Computed values

Compound, Case, Functional, Remark, Result
bare Ru(0001), "reaction Ta(NtBu)(NMe2)3 → Ta(NtBu)(NMe2)2* + NMe2* (Ta(NtBu)(NMe2)3 = (tert-butylimido)tris(dimethylamido)tantalum) at a full inhibitor layer of butanethiol (bound by BuSH → C4H9S* + ½ H2; 5.7 per nm²), less one molecule per cell,, 1.57 nm² cell", r2SCAN+rVV10, "not checked against measurements; a structure isn't fully relaxed; from a constrained structure, not a true saddle", "ΔE‡ relative to the separated reactants 4.88 eV; transition-state energy relative to the adsorbed state 5.66 eV; ΔE_TS, inhibited minus uninhibited surface, each at its best site 8.52 eV"
amorphous HfO2 with 6.7 OH per nm², "reaction Hf(NMe2)4 → HfC8H24N4(H)* (in which the surface's O-H bond parts, with what it took from the surface in brackets; Hf(NMe2)4 = tetrakis(dimethylamido)hafnium) at a full inhibitor layer of 1-hexyne (bound by BuCCH + OH* → C6H9* + H2O; 5.0 per nm²), 1.19 nm² cell", rev-vdW-DF2//r2SCAN+rVV10, "not checked against measurements; a higher saddle may lie on the way; an unconfirmed saddle; one patch of a glass that a learned potential made; the inhibitors move aside, over an unknown barrier", ΔE‡ relative to the separated reactants 2.32 eV; transition-state energy relative to the adsorbed state 3.01 eV
bare W(110) slab, "reaction Mo(PhEt)2 → C16H19Mo* + H* (by C-H scission; Mo(PhEt)2 = bis(ethylbenzene)molybdenum) at a full inhibitor layer of aniline (bound by aniline → C6H6N* + ½ H2; 2.7 per nm²), surface cell area 1.48 nm²", rev-vdW-DF2//r2SCAN+rVV10, not checked against measurements; a structure isn't fully relaxed, "ΔE‡ relative to the separated reactants 0.42 eV; ΔE_TS, inhibited minus uninhibited surface, each at its best site 3.67 eV; reaction energy before product desorption, relative to the separated reactants -0.54 eV"
clean (100)-oriented TiN surface, "reaction [C4H9S]* + LaCp3 → C5H5* + [C4H9S]La(C5H5)2 (LaCp3 = tris(cyclopentadienyl)lanthanum) at a full inhibitor layer of butanethiol (bound by BuSH → C4H9S* + ½ H2; 5.6 per nm²), less one molecule per cell,, surface cell area 1.78 nm²", rev-vdW-DF2//r2SCAN+rVV10, "not checked against measurements; from a constrained structure, not a true saddle; the reference layer relaxed to a lower form; the top may be a constrained point on the way into the layer", ΔE‡ relative to the separated reactants 1.35 eV
bare Cu(100) slab, "reaction Ru(EtCp)2 → C14H17Ru* + H* (by C-H scission; Ru(EtCp)2 = bis(ethylcyclopentadienyl)ruthenium) at a full inhibitor layer of butanethiol (bound by BuSH → C4H9S* + ½ H2; 5.9 per nm²), surface cell area 1.01 nm²", rev-vdW-DF2//r2SCAN+rVV10, "not checked against measurements; a surface atom is drawn up, over an unknown barrier; from a constrained structure, not a true saddle; its electronic state is in doubt", "ΔE‡ relative to the separated reactants 3.81 eV; ΔE_TS, inhibited minus uninhibited surface, each at its best site 3.52 eV"
OH-terminated amorphous SiO2 (4.1 OH nm⁻²), "reaction O-H* + RuCpEt(CO)2 → O-RuEt(CO)2* + CpH (RuCpEt(CO)2 = dicarbonyl(cyclopentadienyl)(ethyl)ruthenium) at a full inhibitor layer of bis(dimethylamino)dimethylsilane (bound by SiMe2(NMe2)2 + H* → SiC4H12N* + C2H7N; 2.1 per nm²), surface cell area 1.45 nm²", HSE06-D3(BJ)//r2SCAN+rVV10, not checked against measurements; an unconfirmed saddle; one patch of a glass that a learned potential made; the slab has a lower form, "ΔE‡ relative to the separated reactants 1.88 eV; transition-state energy relative to the adsorbed state 2.68 eV; ΔE_TS, inhibited minus uninhibited surface, each at its best site 1.40 eV"